compound	theory	Ti-C distance in the transition state (breaking bond) [Å]	magnitude of the transition state's imaginary frequency (rigid slab) [cm-1]	net Bader charge on the adsorbate in the transition state [e]	zero-point correction to the forward barrier [eV]
Ti(CH3)I3* decomposition to TiI3* + CH3* on an Al-terminated γ-TiAl(110) slab	rev-vdW-DF2	3.70	60	-1.54	-0.04